Q: What does RPBE//r²SCAN+rVV10 give for the etch step (*O)3Zr(OH) + HCl(g) → (*O)3ZrCl + H2O(g) (HCl replacing OH; Zr in place of the reacting Si atom) on α-cristobalite SiO2(101) surface with 4.9 single silanols/nm² (1.63 nm² surface cell) (remark: r2SCAN+rVV10 missed its lab check on barriers; a higher saddle may lie on the way; the saddle covers only a later part of the step; the saddle covers only part of the step; the saddle may be that of another motion)?
A: The transition-state energy relative to the adsorbed products is 0.14 eV.